{"compound": "Ga3Al3As2N4", "space_group": "#8", "method": "PBEsol", "V/N [Å3/atom]": 13.9}
{"compound": "TiSiC2", "space_group": "P63mc", "method": "PBEsol", "lowest q = 0 optical phonon frequency ν_opt (minus sign if imaginary) [cm-1]": 75.46}